First-principles data

## one H2 molecule on free-standing graphene with a 21.8° tilt boundary of pentagons and heptagons
transition-state theory on RPBE-D3(0) on r²SCAN+rVV10 geometries results
remark: not checked against measurements; rough, by a factor of ten or more; no tunnelling
log10 of the permeation rate per pore in s⁻¹ from the gas at 1 bar and 25 °C: -123.7
log10 of the permeation rate per pore in s⁻¹ from the gas at 1 bar and 400 °C: -51.5

## one HCl molecule on free-standing monolayer h-BN with a ten-atom hole (two fused rings) whose 8 rim atoms each carry one H, the relaxed defect's two sides differ, and one is called the upper
transition-state theory on RPBE-D3(0) on r²SCAN+rVV10 geometries results
remark: not checked against measurements; rough, by a factor of ten or more; no tunnelling
log10 of the permeation rate per pore in s⁻¹ from the gas at 1 bar and 25 °C: 6.0
log10 of the permeation rate per pore in s⁻¹ from the gas at 1 bar and 400 °C: 5.9